1. atomic H adsorbed on Ir(211) precovered with 9.1 CO per nm², 1.09 nm² cell: rev-vdW-DF2 (remark: this method missed its lab check on clean surfaces) H$_{2}$(g)-referenced formation energy -0.45 eV, change in adsorption energy relative to the clean surface (positive = weaker binding) 0.31 eV
2. F-precovered Rh(111) (11.9 F per nm²) with adsorbed HCO, in-plane cell area 1.01 nm²: rev-vdW-DF2 (remark: this method missed its lab check on clean surfaces; an adsorbed state may be short-lived) reaction energy to form it from the gases CH$_{4}$, H$_{2}$O and H$_{2}$ 2.04 eV, change in adsorption energy relative to the clean surface (positive = weaker binding) 0.83 eV